Relaxed structures from a DFT study of CHOH adsorbed on Si/Ti-terminated C54-TiSi2(131) (axes a < b < c)

They can include metastable forms and reference structures, such as a clean host or a free molecule. Learned potentials proposed many of the starting structures, and made any amorphous part.

A slab (CH2OSi48Ti24), relaxed in rev-vdW-DF2 with the first 36 atoms held:
76
Lattice="11.2998 0 0 -0.3276 9.7828 0 0 0 22.5" pbc="T T F"
Ti 2.534 0.134 6.02
Si -0.004 1.211 6
Si 8.731 2.317 6.04
Ti 6.192 3.394 6.02
Si 3.653 4.472 6
Si 1.088 5.578 6.04
Ti 9.849 6.655 6.02
Si 7.311 7.733 6
Si 4.746 8.839 6.04
Si 6.667 0.95 6.576
Si 4.103 2.057 6.615
Ti 1.564 3.134 6.596
Si 10.325 4.211 6.576
Si 7.76 5.317 6.615
Ti 5.221 6.395 6.596
Si 2.682 7.472 6.576
Si 0.117 8.578 6.615
Ti 8.879 9.656 6.596
Si 4.083 0.167 8.302
Si 1.518 1.274 8.342
Ti 10.279 2.351 8.322
Si 7.74 3.428 8.302
Si 5.175 4.535 8.342
Ti 2.636 5.612 8.322
Si 0.098 6.689 8.302
Si 8.832 7.796 8.342
Ti 6.294 8.873 8.322
Si 8.189 1.013 8.918
Ti 5.651 2.09 8.898
Si 3.112 3.168 8.878
Si 0.547 4.274 8.918
Ti 9.308 5.351 8.898
Si 6.769 6.428 8.878
Si 4.204 7.535 8.918
Ti 1.666 8.612 8.898
Si 10.427 9.69 8.878
Si 0.51 2.392 10.62
Si 4.176 5.65 10.613
Si 7.828 8.9 10.613
Si 5.606 0.264 10.681
Ti 3.045 1.334 10.673
Si 9.259 3.518 10.679
Ti 6.702 4.587 10.677
Si 1.613 6.768 10.659
Ti 10.353 7.842 10.659
Ti 9.724 1.042 11.218
Si 7.23 2.154 11.177
Ti 2.08 4.3 11.226
Si 10.878 5.407 11.186
Si 3.225 8.675 11.18
Si 0.932 0.007 11.265
Si 4.607 3.262 11.279
Si 8.262 6.521 11.295
Ti 5.725 7.567 11.273
Si 0.641 7.791 12.839
Ti 7.193 0.303 12.869
Si 4.66 1.274 12.941
Ti 10.807 3.533 12.882
Si 8.343 4.529 12.915
Ti 3.143 6.815 12.918
Si 1.984 2.447 12.972
Si 5.679 5.679 12.959
Si 9.322 8.984 12.973
Si -0.016 1.044 13.493
Si 8.766 2.123 13.547
Ti 6.214 3.244 13.455
Si 3.629 4.287 13.48
Si 1.082 5.385 13.533
Ti 9.866 6.506 13.454
Si 7.362 7.572 13.515
Si 4.923 8.696 13.517
Ti 2.207 9.699 13.488
C 3.536 8.169 14.627
H 3.472 7.171 15.117
O 2.887 9.197 15.451
H 2.19 8.77 15.991

A slab (CH2OSi48Ti24), relaxed in rev-vdW-DF2 with the first 36 atoms held:
76
Lattice="11.2998 0 0 -0.3276 9.7828 0 0 0 22.5" pbc="T T F"
Ti 2.534 0.134 6.02
Si -0.004 1.211 6
Si 8.731 2.317 6.04
Ti 6.192 3.394 6.02
Si 3.653 4.472 6
Si 1.088 5.578 6.04
Ti 9.849 6.655 6.02
Si 7.311 7.733 6
Si 4.746 8.839 6.04
Si 6.667 0.95 6.576
Si 4.103 2.057 6.615
Ti 1.564 3.134 6.596
Si 10.325 4.211 6.576
Si 7.76 5.317 6.615
Ti 5.221 6.395 6.596
Si 2.682 7.472 6.576
Si 0.117 8.578 6.615
Ti 8.879 9.656 6.596
Si 4.083 0.167 8.302
Si 1.518 1.274 8.342
Ti 10.279 2.351 8.322
Si 7.74 3.428 8.302
Si 5.175 4.535 8.342
Ti 2.636 5.612 8.322
Si 0.098 6.689 8.302
Si 8.832 7.796 8.342
Ti 6.294 8.873 8.322
Si 8.189 1.013 8.918
Ti 5.651 2.09 8.898
Si 3.112 3.168 8.878
Si 0.547 4.274 8.918
Ti 9.308 5.351 8.898
Si 6.769 6.428 8.878
Si 4.204 7.535 8.918
Ti 1.666 8.612 8.898
Si 10.427 9.69 8.878
Si 0.519 2.39 10.614
Si 4.17 5.639 10.613
Si 7.825 8.914 10.62
Si 5.602 0.257 10.679
Ti 3.045 1.327 10.678
Si 9.256 3.507 10.659
Ti 6.695 4.582 10.66
Si 1.621 6.787 10.681
Ti 10.36 7.856 10.673
Ti 9.723 1.04 11.224
Si 7.221 2.146 11.186
Si 10.868 5.414 11.181
Ti 5.74 7.564 11.217
Si 3.245 8.676 11.177
Si 0.95 0.001 11.279
Si 4.605 3.261 11.296
Ti 2.068 4.307 11.274
Si 8.247 6.528 11.263
Si 8.284 4.53 12.839
Ti 7.15 0.273 12.882
Si 4.686 1.267 12.913
Ti 10.786 3.556 12.919
Ti 3.208 6.825 12.869
Si 0.675 7.796 12.94
Si 2.02 2.419 12.961
Si 5.663 5.724 12.973
Si 9.3 8.97 12.972
Si -0.031 1.028 13.48
Si 8.728 2.123 13.532
Ti 6.209 3.245 13.454
Si 3.705 4.312 13.516
Si 1.267 5.435 13.519
Ti 9.851 6.437 13.487
Si 7.301 7.564 13.491
Si 4.784 8.643 13.546
Ti 2.23 9.765 13.454
C -0.119 4.91 14.633
H 11.111 3.916 15.129
O 10.53 5.944 15.449
H 9.832 5.521 15.991

A slab (CH2OSi48Ti24), relaxed in rev-vdW-DF2 with the first 36 atoms held:
76
Lattice="11.2998 0 0 -0.3276 9.7828 0 0 0 22.5" pbc="T T F"
Ti 2.534 0.134 6.02
Si -0.004 1.211 6
Si 8.731 2.317 6.04
Ti 6.192 3.394 6.02
Si 3.653 4.472 6
Si 1.088 5.578 6.04
Ti 9.849 6.655 6.02
Si 7.311 7.733 6
Si 4.746 8.839 6.04
Si 6.667 0.95 6.576
Si 4.103 2.057 6.615
Ti 1.564 3.134 6.596
Si 10.325 4.211 6.576
Si 7.76 5.317 6.615
Ti 5.221 6.395 6.596
Si 2.682 7.472 6.576
Si 0.117 8.578 6.615
Ti 8.879 9.656 6.596
Si 4.083 0.167 8.302
Si 1.518 1.274 8.342
Ti 10.279 2.351 8.322
Si 7.74 3.428 8.302
Si 5.175 4.535 8.342
Ti 2.636 5.612 8.322
Si 0.098 6.689 8.302
Si 8.832 7.796 8.342
Ti 6.294 8.873 8.322
Si 8.189 1.013 8.918
Ti 5.651 2.09 8.898
Si 3.112 3.168 8.878
Si 0.547 4.274 8.918
Ti 9.308 5.351 8.898
Si 6.769 6.428 8.878
Si 4.204 7.535 8.918
Ti 1.666 8.612 8.898
Si 10.427 9.69 8.878
Si 0.511 2.392 10.621
Si 4.173 5.641 10.613
Si 7.823 8.914 10.621
Si 5.601 0.259 10.679
Ti 3.041 1.331 10.685
Si 9.26 3.508 10.664
Ti 6.695 4.582 10.659
Si 1.624 6.786 10.68
Ti 10.359 7.858 10.677
Ti 9.721 1.034 11.225
Si 7.222 2.147 11.185
Si 10.87 5.415 11.178
Ti 5.738 7.566 11.211
Si 3.245 8.68 11.174
Si 0.945 0.003 11.287
Si 4.608 3.261 11.293
Ti 2.076 4.303 11.254
Si 8.246 6.53 11.257
Si 8.281 4.535 12.829
Ti 7.152 0.275 12.882
Si 4.688 1.271 12.917
Ti 10.777 3.585 12.942
Ti 3.21 6.831 12.867
Si 0.681 7.789 12.932
Si 2.012 2.432 12.966
Si 5.671 5.731 12.977
Si 9.308 8.965 12.983
Ti 2.228 9.773 13.448
Si 11.259 1.049 13.489
Si 8.732 2.12 13.529
Ti 6.213 3.248 13.456
Si 3.71 4.312 13.51
Si 1.312 5.397 13.496
Ti 9.854 6.432 13.492
Si 7.29 7.571 13.48
Si 4.784 8.648 13.544
C -0.075 4.942 14.653
H 11.129 3.992 15.215
O 10.589 6.022 15.416
H -0.033 6.623 15.783

A slab (CH2OSi48Ti24), relaxed in rev-vdW-DF2 with the first 36 atoms held:
76
Lattice="11.2998 0 0 -0.3276 9.7828 0 0 0 22.5" pbc="T T F"
Ti 2.534 0.134 6.02
Si -0.004 1.211 6
Si 8.731 2.317 6.04
Ti 6.192 3.394 6.02
Si 3.653 4.472 6
Si 1.088 5.578 6.04
Ti 9.849 6.655 6.02
Si 7.311 7.733 6
Si 4.746 8.839 6.04
Si 6.667 0.95 6.576
Si 4.103 2.057 6.615
Ti 1.564 3.134 6.596
Si 10.325 4.211 6.576
Si 7.76 5.317 6.615
Ti 5.221 6.395 6.596
Si 2.682 7.472 6.576
Si 0.117 8.578 6.615
Ti 8.879 9.656 6.596
Si 4.083 0.167 8.302
Si 1.518 1.274 8.342
Ti 10.279 2.351 8.322
Si 7.74 3.428 8.302
Si 5.175 4.535 8.342
Ti 2.636 5.612 8.322
Si 0.098 6.689 8.302
Si 8.832 7.796 8.342
Ti 6.294 8.873 8.322
Si 8.189 1.013 8.918
Ti 5.651 2.09 8.898
Si 3.112 3.168 8.878
Si 0.547 4.274 8.918
Ti 9.308 5.351 8.898
Si 6.769 6.428 8.878
Si 4.204 7.535 8.918
Ti 1.666 8.612 8.898
Si 10.427 9.69 8.878
Si 0.52 2.392 10.621
Si 4.174 5.663 10.614
Si 7.82 8.918 10.632
Si 5.595 0.268 10.685
Ti 3.05 1.327 10.704
Si 9.265 3.515 10.673
Ti 6.7 4.589 10.675
Si 1.602 6.775 10.665
Ti 10.342 7.855 10.699
Ti 9.734 1.044 11.206
Si 7.227 2.151 11.171
Ti 2.086 4.308 11.215
Si 10.882 5.411 11.179
Si 8.286 6.492 11.209
Si 3.213 8.655 11.155
Si 0.937 0.009 11.289
Si 4.605 3.273 11.277
Ti 5.738 7.59 11.274
Ti 7.152 0.331 12.942
Si 4.679 1.275 12.912
Ti 10.805 3.555 12.879
Si 8.323 4.59 12.931
Si 5.63 5.707 12.949
Ti 3.139 6.788 12.872
Si 0.696 7.808 12.898
Si 1.971 2.472 12.982
Si 9.281 8.979 12.974
Ti 6.213 3.273 13.438
Ti 9.886 6.512 13.431
Ti 2.206 9.781 13.432
Si 11.261 1.06 13.492
Si 8.773 2.172 13.461
Si 3.616 4.301 13.485
Si 1.107 5.373 13.532
Si 7.316 7.467 13.541
Si 4.681 8.618 13.602
C 6.196 8.427 14.858
O 7.026 0.004 15.128
H 7.608 9.75 15.495
H 5.978 7.918 15.811
